Simulation summary

- diamond cubic Si in Fd-3m, Rh on Si's site, charge 0, spin 1/2, about C3v symmetry: r2SCAN on HSE06 geometries (remark: sensitive to the k-mesh) net spin on all the Rh atoms 0.22 electrons, net spin on all the Si atoms 0.78 electrons